crystal  space group  theory  ⟨dNN⟩ (Ca site, 2-fold coordination) [Å]
monoclinic CaH₄O₂Br₂  #12  GGA-PBEsol  2.289